DFT results

We ran B2GP-PLYP-D3(BJ)//ωB97X-D3(BJ) on the gas-phase dissociative ionization e⁻ + HfS → Hf + S⁺ + 2 e⁻ (remark: not checked against measurements; includes a large, rough spin-orbit shift; an atom's spin-orbit lowering may be too small) and found that its thermochemical threshold energy at 0 K is 16.36 eV.
When ZrO2 (polar orthorhombic, Pca2_1) co-doped with Gd on 12.5% and Si on 6.25% of cation sites, with charge-compensating vacancies on 3.12% of the O sublattice (stress-free, one quasi-random Zr26Gd4Si2O62 cell, single domain, axis 1 the long one and 3 along the polarization as counted from fluorite) is calculated with HSE06 (remark: not checked against measurements; the polar phase is strongly distorted; functionals disagree widely), the piezoelectric constant e33 is -1.20 C/m².